ordered AlP0.4Sb0.6 (space group Imm2, No. 44); PBEsol; computed band gap E_g: 0.6 eV